First-principles data

Within PBEsol, a two-dimensional (2D) nanosheet of GeSc2Te4 is found to have an ionization energy of 5.30 eV. Within PBEsol, cubic rubidium lead iodide in Pm-3m, cubic is found to have a formation energy of -1.09 eV per atom. cubic cesium lead bromide in Pm-3m, cubic ([110] axis strained by +3%, remaining dimensions unchanged) was studied in r2SCAN, where its mean distance to the nearest neighbour equals 3.230 Å, its shortest distance from Br to its first shell of neighbours equals 2.967 Å and its longest distance from Br to its first shell of neighbours equals 3.011 Å. MoSSe in P-6m2, hexagonal ([11-20] axis strained by -1.5%, remaining dimensions unchanged) was studied in optB88-vdW (remark: doubtful), where its electron effective mass equals 0.55 electron masses. Within GFN1-xTB (tight binding), W2Mo2Se7Te in P3m1 is found to have a bulk modulus of 54 GPa. Within PBE, HfTi3O8 in Immm, orthorhombic is found to have an energy relative to the Cmmm order of 1.759 meV/atom. Within PBE+U, LiBaVF6 in P-31c, trigonal is found to have a formation energy of -3.59 eV per atom. HfSi2O6 in C2, monoclinic was studied in PBEsol, where its theoretical smallest direct gap equals 5.310 eV.